crystal	system	theory	H₂S displacement along the outward normal at t = 24.99 fs [Å]	H₂S displacement along the outward normal at t = 53.59 fs [Å]	H₂S displacement along the outward normal at t = 90.99 fs [Å]	H₂S displacement along the outward normal at t = 137.19 fs [Å]	H₂S displacement along the outward normal at t = 194.39 fs [Å]
zinc-blende ZnS(110), with one H2S for each top Zn, a third of them split into SH and H	recoil ejection of H2S from the surface, recoil: 0.8605 eV to whole H₂S, direction: outward normal, surface attachment: 1 S-Zn bond, depth of group's S below highest atom: 0.76 Å, cell: 1.22 nm², temperature: 0 K, one trajectory	r²SCAN molecular dynamics	0.530	1.02	1.52	2	2.5